amorphous Hf82Zr10La8 oxynitride with 42% N by r2SCAN+rVV10 (remark: a learned potential made the glass) -> harmonic heat capacity (100 K) 0.116 J/(g K), harmonic heat capacity (150 K) 0.167 J/(g K), harmonic heat capacity (200 K) 0.208 J/(g K), harmonic heat capacity (250 K) 0.239 J/(g K), harmonic heat capacity (300 K) 0.261 J/(g K), harmonic heat capacity (400 K) 0.290 J/(g K)
amorphous aluminum hafnium silicon oxide (Al0.53Hf0.36Si0.11O1.735) by r2SCAN+rVV10 (remark: a learned potential made the glass) -> harmonic heat capacity (500 K) 0.529 J/(g K), harmonic heat capacity (600 K) 0.554 J/(g K)
amorphous hafnium aluminum silicon oxide (Hf0.46Al0.3Si0.24O1.85) by r2SCAN+rVV10 (remark: a learned potential made the glass) -> harmonic heat capacity (500 K) 0.475 J/(g K), harmonic heat capacity (600 K) 0.498 J/(g K)
amorphous B0.9N0.1:H (30 at.% H, 1.746 g/cc) by r2SCAN+rVV10 (remark: a learned potential made the glass) -> harmonic heat capacity (500 K) 1.94 J/(g K), harmonic heat capacity (600 K) 2.16 J/(g K)
amorphous Fe53B33Co14 by DFT-r2SCAN (remark: a learned potential made the glass) -> harmonic heat capacity (500 K) 0.554 J/(g K), harmonic heat capacity (600 K) 0.567 J/(g K)
amorphous IGZO (Ga:In:Zn = 40:32:28) by r2SCAN+rVV10 (remark: a learned potential made the glass) -> harmonic heat capacity (100 K) 0.198 J/(g K), harmonic heat capacity (150 K) 0.285 J/(g K), harmonic heat capacity (200 K) 0.352 J/(g K), harmonic heat capacity (250 K) 0.401 J/(g K), harmonic heat capacity (300 K) 0.436 J/(g K), harmonic heat capacity (400 K) 0.482 J/(g K)
amorphous Se-Ge-Ga (35 at.% Ge and 7 at.% Ga, balance Se) by r2SCAN+rVV10 (remark: a learned potential made the glass) -> harmonic heat capacity (500 K) 0.321 J/(g K), harmonic heat capacity (600 K) 0.323 J/(g K)
amorphous La2O3 by r2SCAN+rVV10 (remark: a learned potential made the glass) -> harmonic heat capacity (500 K) 0.363 J/(g K), harmonic heat capacity (600 K) 0.368 J/(g K)
amorphous Hf75Sc20Si5 oxynitride with 50% N by r2SCAN+rVV10 (remark: a learned potential made the glass) -> harmonic heat capacity (500 K) 0.333 J/(g K), harmonic heat capacity (600 K) 0.345 J/(g K)
amorphous Fe79B14Si4Nb2Cu1 by DFT-r2SCAN (remark: a learned potential made the glass) -> harmonic heat capacity (500 K) 0.482 J/(g K), harmonic heat capacity (600 K) 0.490 J/(g K)
amorphous W-Al (29 at.% Al, balance W) by DFT-r2SCAN (remark: a learned potential made the glass; some cells are partly ordered) -> harmonic heat capacity (100 K) 0.109 J/(g K), harmonic heat capacity (150 K) 0.137 J/(g K), harmonic heat capacity (200 K) 0.153 J/(g K), harmonic heat capacity (250 K) 0.161 J/(g K), harmonic heat capacity (300 K) 0.166 J/(g K), harmonic heat capacity (400 K) 0.172 J/(g K)
amorphous AlHfON (20.8 at.% Al, 20.8 at.% Hf, 29.2 at.% O and 29.2 at.% N) by r2SCAN+rVV10 (remark: a learned potential made the glass) -> harmonic heat capacity (100 K) 0.126 J/(g K), harmonic heat capacity (150 K) 0.194 J/(g K), harmonic heat capacity (200 K) 0.253 J/(g K), harmonic heat capacity (250 K) 0.301 J/(g K), harmonic heat capacity (300 K) 0.338 J/(g K), harmonic heat capacity (400 K) 0.387 J/(g K)
amorphous SiZrON (28.4 at.% Si, 8 at.% Zr, 45.2 at.% O and 18.4 at.% N) by r2SCAN+rVV10 (remark: a learned potential made the glass) -> harmonic heat capacity (100 K) 0.203 J/(g K), harmonic heat capacity (150 K) 0.332 J/(g K), harmonic heat capacity (200 K) 0.442 J/(g K), harmonic heat capacity (250 K) 0.534 J/(g K), harmonic heat capacity (300 K) 0.610 J/(g K), harmonic heat capacity (400 K) 0.723 J/(g K)
amorphous hafnium aluminum titanium yttrium oxide (Hf0.31Al0.3Ti0.21Y0.18O1.76) by r2SCAN+rVV10 (remark: a learned potential made the glass) -> harmonic heat capacity (500 K) 0.513 J/(g K), harmonic heat capacity (600 K) 0.533 J/(g K)
amorphous Zr-Ta-O (cation ratio Zr:Ta = 89:11) by r2SCAN+rVV10 (remark: a learned potential made the glass) -> harmonic heat capacity (100 K) 0.165 J/(g K), harmonic heat capacity (150 K) 0.260 J/(g K), harmonic heat capacity (200 K) 0.335 J/(g K), harmonic heat capacity (250 K) 0.390 J/(g K), harmonic heat capacity (300 K) 0.429 J/(g K), harmonic heat capacity (400 K) 0.479 J/(g K)
amorphous W-Ta-Y (37 at.% Ta and 5 at.% Y, balance W) by DFT-r2SCAN (remark: a learned potential made the glass; some cells are partly ordered) -> harmonic heat capacity (500 K) 0.138 J/(g K), harmonic heat capacity (600 K) 0.139 J/(g K)
amorphous Si79Al21 oxynitride with 51% N by r2SCAN+rVV10 (remark: a learned potential made the glass) -> harmonic heat capacity (100 K) 0.197 J/(g K), harmonic heat capacity (150 K) 0.353 J/(g K), harmonic heat capacity (200 K) 0.493 J/(g K), harmonic heat capacity (250 K) 0.614 J/(g K), harmonic heat capacity (300 K) 0.716 J/(g K), harmonic heat capacity (400 K) 0.869 J/(g K)
amorphous silicon aluminum boron phosphorus oxide (Si0.35Al0.31B0.2P0.14O1.815) by r2SCAN+rVV10 (remark: a learned potential made the glass) -> harmonic heat capacity (500 K) 1.01 J/(g K), harmonic heat capacity (600 K) 1.08 J/(g K)
amorphous SiBON (33.1 at.% Si, 3.3 at.% B, 48.3 at.% O and 15.3 at.% N) by r2SCAN+rVV10 (remark: a learned potential made the glass) -> harmonic heat capacity (100 K) 0.234 J/(g K), harmonic heat capacity (150 K) 0.386 J/(g K), harmonic heat capacity (200 K) 0.519 J/(g K), harmonic heat capacity (250 K) 0.634 J/(g K), harmonic heat capacity (300 K) 0.731 J/(g K), harmonic heat capacity (400 K) 0.881 J/(g K)
amorphous Si74H26 at 2.096 g/cm³ by r2SCAN+rVV10 (remark: a learned potential made the glass) -> harmonic heat capacity (100 K) 0.314 J/(g K), harmonic heat capacity (150 K) 0.488 J/(g K), harmonic heat capacity (200 K) 0.630 J/(g K), harmonic heat capacity (250 K) 0.736 J/(g K), harmonic heat capacity (300 K) 0.814 J/(g K), harmonic heat capacity (400 K) 0.913 J/(g K)
amorphous B-Si-H-O (22 at.% Si, 14 at.% H and 8 at.% O, balance B, 1.694 g/cc) by r2SCAN+rVV10 (remark: a learned potential made the glass) -> harmonic heat capacity (100 K) 0.283 J/(g K), harmonic heat capacity (150 K) 0.487 J/(g K), harmonic heat capacity (200 K) 0.683 J/(g K), harmonic heat capacity (250 K) 0.858 J/(g K), harmonic heat capacity (300 K) 1.01 J/(g K), harmonic heat capacity (400 K) 1.23 J/(g K)
amorphous Sb33S67 by r2SCAN+rVV10 (remark: a learned potential made the glass) -> harmonic heat capacity (100 K) 0.244 J/(g K), harmonic heat capacity (150 K) 0.305 J/(g K), harmonic heat capacity (200 K) 0.340 J/(g K), harmonic heat capacity (250 K) 0.359 J/(g K), harmonic heat capacity (300 K) 0.372 J/(g K), harmonic heat capacity (400 K) 0.385 J/(g K)
amorphous zinc gallium tin oxide (Zn0.46Ga0.32Sn0.22O1.38) by r2SCAN+rVV10 (remark: a learned potential made the glass) -> harmonic heat capacity (500 K) 0.532 J/(g K), harmonic heat capacity (600 K) 0.548 J/(g K)
amorphous Se-Ge-Te (27 at.% Ge and 23 at.% Te, balance Se) by r2SCAN+rVV10 (remark: a learned potential made the glass) -> harmonic heat capacity (100 K) 0.199 J/(g K), harmonic heat capacity (150 K) 0.235 J/(g K), harmonic heat capacity (200 K) 0.253 J/(g K), harmonic heat capacity (250 K) 0.263 J/(g K), harmonic heat capacity (300 K) 0.268 J/(g K), harmonic heat capacity (400 K) 0.274 J/(g K)